Computed values

crystal; symmetry; system; functional; remark; highest zone-center phonon frequency [cm⁻¹]
yttrium scandium copper telluride YScCu₂Te₄; P2/m; -; GGA-PBEsol; without LO-TO splitting; 220
MgO₆SiY₂; I4/m; -; GGA-PBEsol; without LO-TO splitting; 796
cesium silver chloride CsAg₂Cl₃; Immm; -; GGA-PBEsol; without LO-TO splitting; 233
GePbS₆Se₂Zr₂; Cm; biaxially strained by +1% in the (100) plane, cell otherwise fixed; r2SCAN+D3(BJ); without LO-TO splitting; 533
Ga₂MgO₆Si; R3; -; r²SCAN; without LO-TO splitting; 742
intermetallic Pd₂CuIn; P4/mmm; -; r²SCAN; without LO-TO splitting; 205
intermetallic TiW₄; R3̄m; with the lattice vectors of TiTa₄; PET-OMat-S (machine-learned potential); without LO-TO splitting; 226
CrB-type BTa; -; uniaxial strain ∥ [001]: +0.75%; CHGNet 0.3.0 (machine-learned potential); without LO-TO splitting; 350
Cu2CdGeTe2Se2; C2; -; r²SCAN; without LO-TO splitting; 245
Hg₃S₂Te; C2; with the lattice vectors of Cd₃TeS₂; GGA-PBEsol; without LO-TO splitting; 312
FScSe; C2/m; +1.5% isotropic strain within the (001) plane; MACE-MPA-0+D3(BJ) (machine-learned potential); without LO-TO splitting; 345
intermetallic LaRu₂Ga₃; P6/mmm; -; GGA-PBEsol; without LO-TO splitting; 263
CsKCdO2; C2/m; -; GGA-PBEsol; without LO-TO splitting; 431
intermetallic CaMgAu₂Sn; I4̄m2; with the lattice vectors of SrMgAu₂Sn; r²SCAN; without LO-TO splitting; 219
B1 CTi; -; uniaxial strain ∥ [001]: +1.5%; MEAM (force field); without LO-TO splitting; 709
intermetallic ZrGaTl₂; I4/mmm; -; r²SCAN; without LO-TO splitting; 163
RbScSe2; R-3m; -; GGA-PBEsol; without LO-TO splitting; 271
gallium aluminum arsenide Ga₃AlAs₄; R3m; with the lattice vectors of Ga₃AlP₄; GGA-PBEsol; without LO-TO splitting; 419
Be4Se3O; P-43m; -; GGA-PBEsol; without LO-TO splitting; 646
yttrium palladium aluminum silicide YPdAlSi₂; I4̄m2; -; GGA-PBEsol; without LO-TO splitting; 481
AsCuSeSi; R3m; -; HSE; without LO-TO splitting; 487
rhodium mercury antimonide Rh₃Hg₂Sb; P3̄m1; -; r²SCAN; without LO-TO splitting; 171
indium aluminum arsenide InAl₃As₄; Pmm2; -; HISS; without LO-TO splitting; 390
intermetallic Zr₄AuAg; P4/mmm; -; HSE; without LO-TO splitting; 221